1. GaAl2BN4 (Pmm2, No. 25): PBE ΔE relative to the Pm configuration -1.816 meV per atom
2. SnGe3Se4 (Cc, No. 9): HSE06 (remark: doubtful: it includes the strain energy of another functional's geometry) ΔE relative to the Pm configuration -3.151 meV per atom
3. MoSeTe (C2/m, No. 12): r2SCAN (remark: doubtful: it includes the strain energy of another functional's geometry) ΔE relative to the Pm configuration 8.453 meV per atom
4. Zr2CN (Pmmn, No. 59): PET-MAD-S 1.6 (machine-learned potential) ΔE relative to the Pm configuration 6.346 meV per atom
5. AlGaAs2 (Cm): SevenNet-l3i5 (machine-learned potential) ΔE relative to the Pm configuration -2.024 meV per atom
6. Ga4Sb3Bi (Cc): vdW-DF2 ΔE relative to the Pm configuration 0.174 meV per atom
7. MgZn3O4 (Cc, No. 9): PW91 (remark: doubtful: it includes the strain energy of another functional's geometry) ΔE relative to the Pm configuration -0.109 meV per atom
8. Ge2SSe (P21/c): PBEsol (remark: doubtful: it includes the strain energy of another functional's geometry) ΔE relative to the Pm configuration -1.026 meV per atom
9. MgZnO2 (Cm, No. 8), Cm ordering: HSE06 (remark: doubtful: it includes the strain energy of another functional's geometry) ΔE relative to the Pm configuration -2.726 meV per atom
10. Ge4SSe3 (P-1, No. 2): LDA (remark: doubtful: it includes the strain energy of another functional's geometry) ΔE relative to the Pm configuration -0.382 meV per atom
11. GaAl3N4 (Cc, No. 9): PET-MAD-S 1.6 (machine-learned potential) ΔE relative to the Pm configuration -0.424 meV per atom
12. GaAlNAs (Cm), Cm order with 50% unlike pairs: TPSS (remark: doubtful: it includes the strain energy of another functional's geometry) ΔE relative to the Pm configuration -0.728 meV per atom